Computed values

DFT (PBEsol) gives ScZn2Ge (P4/mmm) a theoretical band gap of 0.00 eV. SevenNet-0+D3(BJ) (machine-learned potential) predicts that Ge2H2O3 (R-3, #148) has a cell volume per atom of 13.3 A^3/atom. DFT (PBEsol) predicts that AlGaN3Y (P3m1, #156) has a formation enthalpy of -0.93 eV atom⁻¹. LAK predicts that Al3NiRu4Ti2 (P4mm, #99) (remark: doubtful: the k-mesh, or the interpolation on it, may be too coarse) has a density of states within about 0.2 eV of the Fermi energy of 0.418 states/eV per atom.